Simulation summary

trigonal ordered WS₀.₂₅Te₁.₇₅ (P3m1), As(Te) defect (site 1 of 7), substituted fraction x = 1/28 / r2SCAN meta-GGA (remark: doubtful: it includes the strain energy of another functional's geometry) / substitution energy 0.63 eV